- W-site Si paired with a neighbouring Se vacancy in free-standing ML 2H-WSe2: r2SCAN+rVV10 (remark: not checked against measurements) pair binding energy (neutral pair from neutral constituents, energy released on pairing) 1.45 eV
- adjacent in-plane (O_Te)2 pair in free-standing monolayer 2H-MoTe2: rev-vdW-DF2 (remark: not checked against measurements) pair binding energy (neutral pair from neutral constituents, energy released on pairing) -0.13 eV